the aqueous equilibrium [MoO2(OH)2(H2O)] + C9H7NO ⇌ [MoO2(C9H6NO)(OH)(H2O)] + H2O, ligand, in any protonation state: 8-hydroxyquinolinate by PBE0-D3(BJ)/SMD//B3LYP-D4 with 12 explicit outer waters (remark: not checked against measurements, and ωB97M-V/SMD's mean absolute error on binding constants is 1.8 log units) -> log Keq at 25 °C 7.1
BF3/β-Si3N4(0001) adsorption system with site densities of 6.0 per nm² for OH and 6.0 per nm² for NH, coverage 0.67 per nm², intact by HSE06-D3//r2SCAN+rVV10 (remark: not checked against measurements; the surface is metastable, as it has a lower form; a bond of the surface opens) -> ΔE_ads (negative means binding) -0.76 eV